DFT results

crystal; space group; theory; remark; formation enthalpy [eV per atom]
Co3Pt2Cu3Al8; Pmm2; vdW-DF-C09; doubtful: it includes the strain energy of another functional's geometry; -0.53